| formula | symmetry | system | method | result |
|---|---|---|---|---|
| TaO2F | P4/mmm | -3.6% uniaxial strain along [001], other dimensions held | PET-MAD-S 1.6 (machine-learned potential) | frequency of the lowest Γ-point optical mode (negative values denote imaginary frequencies) -128.4 cm^-1 |
| Cu<sub>2</sub>InAlO<sub>4</sub> | C2/m | -1% biaxial strain in the (001) plane | PBEsol | frequency of the lowest Γ-point optical mode (negative values denote imaginary frequencies) 104.3 cm^-1 |
| In<sub>2</sub>AlP<sub>2</sub>As | P3m1 | at 0.5 GPa | PBE | frequency of the lowest Γ-point optical mode (negative values denote imaginary frequencies) 51.00 cm^-1 |
| ZrSi<sub>2</sub>N<sub>4</sub> | R3m | - | PBEsol | frequency of the lowest Γ-point optical mode (negative values denote imaginary frequencies) 135.0 cm^-1; mean electronic dielectric constant ε<sub>∞</sub> 7.959; long-wavelength index of refraction (isotropic average) 2.821; double refraction (n<sub>e</sub> − n<sub>o</sub>) 0.276 |